DFT results

With r²SCAN, we obtain for Ca4PbTe5 (I4/mmm) (under 1 GPa) a ΔV/V of -2.323 %.
With LDA, we obtain for Al3B2N4Sb (R3m) a calculated bandgap energy of 0.00 eV.
With r²SCAN, we obtain for CaSnO3 (Cmcm) (-2% strain applied along the [100] axis) a strain-induced change in total energy of 5.433 meV/atom and an axial stress under uniaxial loading (tensile positive) of -7.219 GPa.
With PET-OMAD-S (machine-learned potential), we obtain for Zn2Ge (Fm-3m) a volume per atom of 17.6 Å³ per atom.
With revTPSS, we obtain for La2Rh3Au (R-3m) a density of electronic states g(E) within roughly 0.2 eV on either side of the Fermi level of 0.653 states/eV per atom.
With r²SCAN, we obtain for AuPd (I41/amd) a lowest zone-centre optic mode frequency (negative when imaginary) of 106.9 cm^-1.
With LAK, we obtain for TiNbMo3 (R3m) a density of electronic states g(E) within roughly 0.2 eV on either side of the Fermi level of 0.694 states/eV per atom.
Calculations on HfSn2O6 (R-3) (under 2 GPa) with HSE06+D3(BJ) yield a calculated direct band gap of 4.234 eV.
With HSE06, we obtain for Hf3GeO8 (I-42m) a unit-cell edge length a of 4.984 angstrom, a c-axis lattice parameter of 10.43 angstrom, a volumetric mass density of 9.439 g cm⁻³ and a mean distance to the closest neighbouring atom of 1.936 angstrom.
With HSE06, we obtain for Al2NP (Pmc21) a calculated direct band gap of 1.575 eV.
Calculations on In2NP (P3m1) (ε_biax = +1.5% in the (0001) plane) with LAK yield a volume per atom of 21.6 Å³ per atom.
Calculations on Ca2Rh3As (R-3m) (ε_biax = +1% in the (0001) plane) with r²SCAN yield a volume per atom of 17.7 Å³ per atom.
With MACE-MPA-0 (machine-learned potential), we obtain for MgHg5S2Te4 (P3m1) a G_Hill of 13.95 GPa, an aggregate Young's modulus Y (VRH) of 37.13 GPa, a single-crystal elastic constant C11 of 60.73 GPa, a single-crystal elastic constant C12 of 28.98 GPa, a single-crystal elastic constant C13 of 21.09 GPa and a single-crystal elastic constant C33 of 66.25 GPa.
With PET-OMat-S (machine-learned potential), we obtain for Sr5MgS6 (C2/m) (+2.4% strain applied along the [010] axis) (remark: without LO-TO splitting) an ω_max(Γ) of 253 cm^-1.
With optB86b-vdW, we obtain for V3CuN (Pm-3m) (remark: without LO-TO splitting) an ω_max(Γ) of 770 cm^-1.
Calculations on InTaO4 (Cmmm) (-1% strain applied along the [100] axis) with r²SCAN yield a strain-induced change in total energy of 1.864 meV/atom and an axial stress under uniaxial loading (tensile positive) of -4.459 GPa.
With rev-vdW-DF2, we obtain for V3Ag2 (I4/mmm) (remark: doubtful: it includes the strain energy of another functional's geometry) a ΔEf of 0.14 eV/atom.
With PBEsol, we obtain for Na2ScInCl6 (R3) a θD from elastic constants of 182.8 K.
Calculations on YRuGeSi2 (Fmm2) with HSE06 yield a calculated bandgap energy of 0.00 eV.
With rVV10, we obtain for ordered W0.75Mo0.25STe (P3m1) (ε_biax = -1% in the (0001) plane) (remark: without LO-TO splitting) an ω_max(Γ) of 396 cm^-1.
Calculations on TaRhNi2 (I4/mmm) with LDA (remark: doubtful: it includes the strain energy of another functional's geometry) yield a ΔEf of -0.42 eV/atom.
Calculations on GaIn4P2As3 (Imm2) with PET-MAD-S 1.6 (machine-learned potential) yield a lowest zone-centre optic mode frequency (negative when imaginary) of 46.21 cm^-1.
With r²SCAN, we obtain for Ba2GaNbO6 (Fm-3m) a unit-cell edge length a of 8.064 angstrom, a volumetric mass density of 6.755 g cm⁻³, a mean distance to the closest neighbouring atom of 2.175 angstrom, a min. Nb–1NN distance of 2.003 angstrom and a longest Nb bond length in the first coordination shell of 2.003 angstrom.
Calculations on BaMg2As2O8 (R-3) with PBEsol yield a volume per atom of 12.9 Å³ per atom.
Calculations on Si3C (Imm2) (ε_biax = -1.5% in the (001) plane) with PBEsol yield a volume per atom of 14.4 Å³ per atom.
Calculations on ZnN6 (C2) (+2% uniaxial strain along [100]) with r²SCAN yield a volume per atom of 14.1 Å³ per atom.
Calculations on ordered Ag2Si0.5Ge0.5Te3 (Cm) with PET-OMat-S (machine-learned potential) (remark: without LO-TO splitting) yield an ω_max(Γ) of 330 cm^-1.
With PET-OMAD-S (machine-learned potential), we obtain for AgSn2 (Fm-3m) ((111) plane strained biaxially by +1.6%, remaining dimensions unchanged) a strain-induced change in total energy of 4.445 meV/atom and an average in-plane stress (σxx + σyy)/2 (tensile > 0) of 1.936 GPa.
Calculations on SrMg5Pd2 (Immm) with optB88-vdW yield a density of electronic states g(E) within roughly 0.4 eV on either side of the Fermi level of 0.482 states/eV per atom.
With PET-OMat-S (machine-learned potential), we obtain for CuHg2GaTe2S2 (C2) a bulk modulus of 46 GPa.
Calculations on Ba2PdH4 (I4/mmm) with WC yield a lowest zone-centre optic mode frequency (negative when imaginary) of 71.43 cm^-1.
With HSE06, we obtain for MgGa2TiO6 (R3) (lattice parameters set to MgAl2TiO6 values) a calculated bandgap energy of 5.36 eV.